First-principles data

[HSE06] A-type La₂O₃: calculated direct gap E_g,dir = 5.435 eV; vs measured: La2O3 (C-form, Ia-3): optical gap 5.6 eV (film, onset of strong absorption, UV absorption edge)
[r2SCAN] Au₃Sc₂Y (P4/mmm): a-axis lattice constant = 3.462 Å, c-axis lattice parameter = 10.30 Å, calculated density = 10.35 g/cm³, average nearest-neighbour interatomic distance = 2.947 Å
[PET-OMat-S+D3(BJ) (machine-learned potential)] Be₂Mg₅Se₃Te₄ (R3m): elastic modulus C44 = 9.55 GPa, Poisson's ratio (Voigt–Reuss–Hill average) = 0.353, longitudinal sound speed in the polycrystalline material = 4.118 km s⁻¹, aggregate shear-wave velocity V_S = 1.963 km s⁻¹, Θ_D (elastic) = 220.2 K
[r2SCAN] ordered Sn₀.₇₅Si₀.₇₅Ge₀.₅C (Cm): d_min(C–first shell) = 1.831 Å, maximum first-shell C–neighbour separation r_max = 2.373 Å
[r2SCAN] AsCaFePRh (Imm2), +2.25% shear strain between [010] and [001]: calculated VBM–CBM gap = 0.0 eV
[vdW-DF-cx] CoNbSe₂ (P4̄m2), +1.2% biaxial strain in the (001) plane: cell volume per atom = 21 Å³ per atom
[PET-OMat-S (machine-learned potential)] Cu₃LaSb₂ (P3̄m1): elastic modulus C11 = 120.2 GPa, elastic modulus C12 = 69.90 GPa, elastic modulus C13 = 52.91 GPa, elastic modulus C33 = 96.04 GPa, elastic modulus C44 = -65.21 GPa
[r2SCAN] BiGa₅P₂Sb₂ (R3m): heat of formation = -0.2 eV/atom
[r2SCAN] Cu₂NbSn₄Zr (Cm): cell volume per atom = 19 Å³ per atom
[PBEsol] Ni₇O₁₂Sc (Im3̄): magnetization M = 0.0 μB per atom
[HSE06] Ni₂Pd₃ (C2/c), no spin: calculated VBM–CBM gap = 0.0 eV
[vdW-DF2] NiGaSi2O6 (R3), R3 order with 23% unlike pairs (remark: doubtful: it includes the strain energy of another functional's geometry): heat of formation = -1.9 eV/atom
[HSE06] Fe₂Ni₉Sn (P4/mmm): density of states N(E) averaged over approximately E_F ± 0.4 eV = 0.263 states/eV per atom, degree of spin polarisation around E_F = -2.68 %, largest local spin magnetic moment μ_spin = 3.524 μ_B
[PBEsol] Mg2Zn3S4Se (I-4m2): cell volume per atom = 21 Å³ per atom
[HSE06] Mo₃Ru₂ (R3̄m) (remark: doubtful: it includes the strain energy of another functional's geometry): heat of formation = 0.3 eV/atom
[HSE06] Si₂Sn (Pm): calculated direct gap E_g,dir = 0.777 eV
[LDA] BaCo₄P₄Y (P4/mmm), at 3 GPa: density of states N(E) averaged over approximately E_F ± 0.2 eV = 0.747 states/eV per atom
[r2SCAN] GeSiTaV₂W (Pm): cell volume per atom = 14 Å³ per atom
[PBEsol] AgBi₂CuO₄ (P6̄m2), on the lattice of Y2CuAgO4 (remark: doubtful: the gap is so narrow that the bands may be inverted): direction-averaged hole mass m_h (harmonic mean) = 1.261 m₀
[MACE-MPA-0+D3(BJ) (machine-learned potential)] CsRbPb2Br6 (P4/mmm): lowest q = 0 optical phonon frequency ν_opt (minus sign if imaginary) = -35.18 cm^-1
[HSE06] La4PdO7 (C2/m), +1% uniaxial strain along [001]: maximum first-shell Pd–neighbour separation r_max = 2.028 Å, avg. transverse strain ε_T = -0.236 %
[HSE06+D3] C₄H₆O₂S₂ (P1̄), at 6 GPa: maximum first-shell O–neighbour separation r_max = 1.233 Å, relative change in volume ΔV/V_0 = -21.65 %
[LDA] PbZn2O3 (Immm): cell volume per atom = 12 Å³ per atom
[MACE-MPA-0 (machine-learned potential)] Mg₅Zr₄ (I4/mmm), +2% biaxial strain in the (110) plane: cell volume per atom = 23 Å³ per atom
[rev-vdW-DF2] BaCoGa₆ (P4/mmm): calculated VBM–CBM gap = 0.0 eV
[PBEsol] CsCl-type PuS: magnetization M = 2.9 μB per atom
[PBEsol] Mo₂Zr₅ (I4/mmm): lowest q = 0 optical phonon frequency ν_opt (minus sign if imaginary) = 61.32 cm^-1
[SevenNet-l3i5 (machine-learned potential)] CuNiPd₂Sn₄ (C2/m): cell volume per atom = 19 Å³ per atom
[PBEsol] Ti2WAl2 (C2/m), at 15 GPa: calculated VBM–CBM gap = 0.0 eV
[r²SCAN+rVV10] Bi₄GeS₇ (Cm): cell volume per atom = 25 Å³ per atom
[r2SCAN] Nb₂O₇Sr₂ (Cmc2₁), -1.6% uniaxial strain along [001]: maximum first-shell O–neighbour separation r_max = 2.217 Å, avg. transverse strain ε_T = 0.447 %
[r²SCAN+D3(BJ)] Zr2S3Se (Cm): density of states N(E) averaged over approximately E_F ± 0.2 eV = 0.209 states/eV per atom